{"formula": "YFeSi2", "sg": "#11", "xc": "r2SCAN", "Y 4d projected DOS at the Fermi level (states/eV per Y atom)": 0.37, "Fe 3d projected DOS at the Fermi level (states/eV per Fe atom)": 0.64, "Si 3p projected DOS at the Fermi level (states/eV per Si atom)": 0.14}
{"formula": "AgPdSbTe3", "sg": "#62", "xc": "r2SCAN+rVV10", "main component V_zz of the EFG tensor at Sb [×10²¹ V/m²]": 3.65, "Sb-site field-gradient asymmetry parameter": 0.18, "unsigned quadrupole coupling constant (QCC) of Sb [MHz]": 47.9, "Sb NQR frequency ν_NQR (highest line) [MHz]": 14.3}
{"formula": "ZrPd3Ge2", "sg": "#26", "xc": "r2SCAN", "density of states at the Fermi level [per eV per atom]": 0.56}
{"formula": "Ag2PbInF8", "sg": "P-1", "xc": "r2SCAN", "J_s [T]": 0.067}
{"formula": "CaSc2Mg", "sg": "#99", "xc": "r2SCAN", "main component V_zz of the EFG tensor at Ca [×10²¹ V/m²]": -1.05, "Ca-site field-gradient asymmetry parameter": 0.00, "unsigned quadrupole coupling constant (QCC) of Ca [MHz]": 1.04, "Ca NQR frequency ν_NQR (highest line) [MHz]": 0.223, "main component V_zz of the EFG tensor at Mg [×10²¹ V/m²]": -0.14, "Mg-site field-gradient asymmetry parameter": 0.00}
{"formula": "CaPtBi", "sg": "#62", "xc": "r2SCAN", "formation energy per atom [eV per atom]": -0.9}
{"formula": "V3CoNi4", "sg": "I4/mmm", "xc": "r2SCAN", "volume per atom [Å3/atom]": 11}
{"formula": "BaScO(AsO4)", "sg": "#15", "xc": "r2SCAN", "effective mass of electrons [m_0]": 0.56}
{"formula": "Ti5Zn2Ga", "sg": "I4/mmm", "xc": "r2SCAN", "net magnetization [Bohr magnetons per atom]": 0.3}
{"formula": "Y2OTe2", "sg": "#72", "xc": "r2SCAN+rVV10", "slope of E_g versus pressure [meV/GPa]": -54.1, "calculated band gap volume deformation potential [eV]": 3.77, "calculated rate of change of the minimum vertical gap with the natural logarithm of volume [eV]": 3.73, "bulk modulus (K) [GPa]": 69.7}
{"formula": "Mg2AgAl", "sg": "#63", "xc": "r2SCAN", "main component V_zz of the EFG tensor at Al [×10²¹ V/m²]": 2.03, "Al-site field-gradient asymmetry parameter": 0.39, "unsigned quadrupole coupling constant (QCC) of Al [MHz]": 7.18, "Al NQR frequency ν_NQR (highest line) [MHz]": 2.09}
{"formula": "LiLaPaN3", "sg": "Cmcm", "xc": "r2SCAN shifted to the HSE06 gap + spin-orbit coupling", "refractive index in the long-wavelength limit": 2.69, "clamped-ion dielectric permittivity ε(∞)": 7.22, "RI at 589 nm": 2.89, "static electronic birefringence": 0.263, "birefringence Δn at 589 nm": 0.358, "direct absorption onset at α = 1 μm⁻¹ [eV]": 2.49}